compound  space group  theory  volume [Å³ per atom]
CrNi$_{3}$S$_{4}$  P-43m  PET-OMat-S (machine-learned potential)  17